{"formula": "trigonal MoNb2Te4", "sg": "No. 147", "xc": "r2SCAN+rVV10", "formation energy [eV/atom]": -0.42}
{"formula": "tetragonal Mg2Ti3", "sg": "No. 139", "xc": "DFT-r2SCAN", "formation energy [eV/atom]": 0.05}
{"formula": "orthorhombic CaO4Ru", "sg": "No. 60", "xc": "DFT-r2SCAN", "formation energy [eV/atom]": -1.82}
{"formula": "tetragonal Ba6S14Zn6Zr", "sg": "No. 140", "xc": "HSEsol", "formation energy [eV/atom]": -1.69}